We ran r²SCAN on Ca2ThTe4 (space group Cmmm) and found that its density ρ is 5.23 g/cm^3, its signed distance to the hull of all other phases (positive above) is 13 meV atom⁻¹ and its cohesive energy E_c is 4.44 eV/atom. When YbSiBr6 (space group #148) is calculated with r2SCAN+rVV10, the density ρ is 5.09 g/cm^3, the signed distance to the hull of all other phases (positive above) is 227 meV atom⁻¹ and the cohesive energy E_c is 3.17 eV/atom. We ran r²SCAN on ScGa5As (space group #123) and found that its formation energy per atom is -0.2 eV/atom. When MgCdO2 (space group #166) is calculated with r²SCAN, the magnetic moment is 0.0 μ_B/atom. When CeOsIr (space group #74) is calculated with r²SCAN, the density ρ is 15.86 g/cm^3, the signed distance to the hull of all other phases (positive above) is 47 meV atom⁻¹, the cohesive energy E_c is 6.93 eV/atom and the density of states at the Fermi energy is 1.27 per eV per atom. We ran r2SCAN+U on RuV2O6 (space group #7) (remark: the magnetic order is undecided) and found that its magnetic moment is 0.2 μ_B/atom. We ran r²SCAN on RbK2LiGe2Si2(120) surface (space group #59) and found that its surface energy γ is 0.3 J/m². When Hf2GeN4 (space group #70) is calculated with r²SCAN, the formation energy per atom is -1.2 eV/atom.